Calculated properties

| formula | space group | case | method | remark | maximum stable charge state, q_max [e] | lowest stable charge state [e] |
|---|---|---|---|---|---|---|
| ferroelectric LiNbO3 | R3c | Ca on Nb's site | r2SCAN with HSE06 band edges | a further charge may be stable | 1 | -3 |
| MgAl2O4 spinel | Fd-3m | Mn on Mg's site | r2SCAN with HSE06 band edges | this method missed its lab check | 3 | 0.00 |
| tetragonal PbTiO3 | P4mm | interstitial Mo | HSE | a lower state may be missing; a further charge may be stable; this method missed its lab check | 6 | 0.00 |
| clausthalite (PbSe) | - | Ti_i defect | r2SCAN+rVV10 with HSE06 band edges | a lower state may be missing; a further charge may be stable; this method missed its lab check | 4 | 1 |